The (001) surface of Ag2Cs2TeS in No. 51 was studied in r2SCAN+rVV10, where its depth of the valence band maximum below the vacuum level in semilocal DFT equals 1.61 eV and its EA (semi-local DFT) equals 0.23 eV. The (001) surface of NbCa4Li10NaSi4S20 in No. 121 was studied in r2SCAN+rVV10 (remark: from the mean of two faces 1.1 eV apart), where its depth of the valence band maximum below the vacuum level in semilocal DFT equals 6.20 eV and its EA (semi-local DFT) equals 4.21 eV. Within r²SCAN, the (010) surface of Ge2Se3S in No. 3 (remark: about 0.5 eV more on a face of like energy) is found to have a depth of the valence band maximum below the vacuum level in semilocal DFT of 5.70 eV and an EA (semi-local DFT) of 4.43 eV. The (010) surface of Ta2SrBaO4N2 in No. 36 was studied in r2SCAN+rVV10, where its depth of the valence band maximum below the vacuum level in semilocal DFT equals 2.20 eV and its EA (semi-local DFT) equals 1.21 eV. Within r²SCAN, the (001) surface of Ra4Bi2RhIrO10 in C2 (remark: from the mean of two faces 0.9 eV apart) is found to have a depth of the valence band maximum below the vacuum level in semilocal DFT of 2.15 eV and an EA (semi-local DFT) of 1.89 eV. The (01-12) surface of SnMgF6 in No. 148 (against: CdTe) was studied in r2SCAN+rVV10, where its depth of the valence band maximum below the vacuum level in semilocal DFT equals 11.39 eV and its EA (semi-local DFT) equals 5.40 eV. Within r2SCAN+rVV10, the (001) surface of ThNa2Br4Cl2 in No. 136 is found to have a depth of the valence band maximum below the vacuum level in semilocal DFT of 7.05 eV and an EA (semi-local DFT) of 2.68 eV. Within r2SCAN+rVV10, the (101) surface of Pb3O2(OH)2·H2O in P42/nmc (against: GaAs) is found to have a depth of the valence band maximum below the vacuum level in semilocal DFT of 5.26 eV and an EA (semi-local DFT) of 1.95 eV. Within r2SCAN+U+rVV10, the (110) surface of α-MoNiO4 (remark: about 1.2 eV less on a face of like energy) is found to have a depth of the valence band maximum below the vacuum level in semilocal DFT of 7.97 eV and an EA (semi-local DFT) of 4.86 eV. Within r2SCAN+rVV10, the (001) surface of Mg2HfO4 in P4122 (atoms: as cut) is found to have a depth of the valence band maximum below the vacuum level in semilocal DFT of 5.08 eV and an EA (semi-local DFT) of -0.51 eV. The (100) surface of tolovkite (IrSbS) in P213 (against: water) was studied in r2SCAN+rVV10, where its depth of the valence band maximum below the vacuum level in semilocal DFT equals 5.65 eV and its EA (semi-local DFT) equals 3.94 eV. Within r2SCAN+rVV10, the (10-1) surface of Si4O7Te in No. 8 is found to have a depth of the valence band maximum below the vacuum level in semilocal DFT of 6.29 eV and an EA (semi-local DFT) of 2.40 eV. Within r2SCAN+rVV10, the (010) surface of CdRa2O3 in No. 44 is found to have a depth of the valence band maximum below the vacuum level in semilocal DFT of 1.70 eV and an EA (semi-local DFT) of 0.59 eV. Within r2SCAN+rVV10, the (001) surface of CsSi3BP4 in No. 11 is found to have a depth of the valence band maximum below the vacuum level in semilocal DFT of 1.54 eV and an EA (semi-local DFT) of -0.12 eV. Within r2SCAN+U+rVV10, the (0001) surface of MnSeO4 in No. 148 is found to have a depth of the valence band maximum below the vacuum level in semilocal DFT of 8.91 eV and an EA (semi-local DFT) of 6.26 eV. Within r2SCAN+rVV10, the (11-20) surface of SrSnF6 in P-31c (against: CdTe) (remark: about 0.5 eV less on a face of like energy) is found to have a depth of the valence band maximum below the vacuum level in semilocal DFT of 10.59 eV and an EA (semi-local DFT) of 4.29 eV. Within r2SCAN+rVV10, the (0001) surface of KYO2 in R-3m is found to have a depth of the valence band maximum below the vacuum level in semilocal DFT of 1.64 eV and an EA (semi-local DFT) of -2.87 eV. Within r2SCAN+rVV10, the (001) surface of Al2Be2CsSbTe4 in No. 113 is found to have a depth of the valence band maximum below the vacuum level in semilocal DFT of 1.14 eV and an EA (semi-local DFT) of -0.51 eV. Within r2SCAN+rVV10, the (010) surface of TlAt in No. 63 (remark: about 0.4 eV more on a face of like energy) is found to have a depth of the valence band maximum below the vacuum level in semilocal DFT of 4.95 eV and an EA (semi-local DFT) of 3.17 eV. Within r²SCAN, the (001) surface of monoclinic WCaSr2O6 (against: GaN) (remark: from the mean of two faces 1.3 eV apart; about 1.7 eV more on a face of like energy) is found to have a depth of the valence band maximum below the vacuum level in semilocal DFT of 5.44 eV and an EA (semi-local DFT) of 1.79 eV. Within r2SCAN+rVV10, the (010) surface of Mo4Nb2PbS12 in No. 58 (against: TiO2) is found to have a depth of the valence band maximum below the vacuum level in semilocal DFT of 4.61 eV and an EA (semi-local DFT) of 3.69 eV. Within r²SCAN, the (001) surface of SrCaNF in Pmmn is found to have a depth of the valence band maximum below the vacuum level in semilocal DFT of 1.60 eV and an EA (semi-local DFT) of -0.33 eV. The (10-10) surface of 2H-SiC in No. 186 (against: water) was studied in r2SCAN+rVV10, where its depth of the valence band maximum below the vacuum level in semilocal DFT equals 5.85 eV and its EA (semi-local DFT) equals 3.25 eV. Measurements on SiC (4H, P63mc) find an electron affinity of 3.4 eV. Measurements on SiC (cubic, F-43m) find an ionisation energy of 7 eV (photoemission threshold). The (010) surface of Cd5S5HCl in No. 31 (against: Si) was studied in r2SCAN+rVV10, where its depth of the valence band maximum below the vacuum level in semilocal DFT equals 7.68 eV and its EA (semi-local DFT) equals 5.87 eV. Within r2SCAN+rVV10, the (101) surface of RbK2TaO8 in No. 121 (remark: about 1.9 eV more on a face of like energy) is found to have a depth of the valence band maximum below the vacuum level in semilocal DFT of 4.30 eV and an EA (semi-local DFT) of 0.32 eV. Within r²SCAN, the (100) surface of Al3GaO6 in No. 12 is found to have a depth of the valence band maximum below the vacuum level in semilocal DFT of 7.02 eV and an EA (semi-local DFT) of 2.49 eV. The (100) surface of orthorhombic perovskite ScNdO3 (against: InP) was studied in r²SCAN (remark: 4f levels left out), where its depth of the valence band maximum below the vacuum level in semilocal DFT equals 6.38 eV and its EA (semi-local DFT) equals 1.45 eV. Within r2SCAN+rVV10, the (100) surface of MoNb5Ag4O15F5 in No. 1 is found to have a depth of the valence band maximum below the vacuum level in semilocal DFT of 8.38 eV and an EA (semi-local DFT) of 6.69 eV. Within r²SCAN, the (121) surface of perovskite LuNdO3 (atoms: as cut, against: InP) (remark: 4f levels left out) is found to have a depth of the valence band maximum below the vacuum level in semilocal DFT of 7.04 eV, an EA (semi-local DFT) of 2.01 eV, an electron injection barrier from InP (non-hybrid DFT) of 2.33 eV, a hole barrier height Φ_h from InP (semilocal DFT) of 1.68 eV and a barrier height min(Φ_e, Φ_h) from InP at the semi-local DFT level of 1.68 eV. The (100) surface of ScLuRb2O4 in No. 51 was studied in r2SCAN+rVV10, where its depth of the valence band maximum below the vacuum level in semilocal DFT equals 1.19 eV and its EA (semi-local DFT) equals -2.62 eV. The (0001) surface of Bi2CaO6 in No. 162 was studied in r2SCAN+rVV10, where its depth of the valence band maximum below the vacuum level in semilocal DFT equals 6.41 eV and its EA (semi-local DFT) equals 4.81 eV. The (001) surface of CuLiKCsTe2 in No. 115 was studied in r2SCAN+rVV10, where its depth of the valence band maximum below the vacuum level in semilocal DFT equals 1.35 eV and its EA (semi-local DFT) equals 0.10 eV.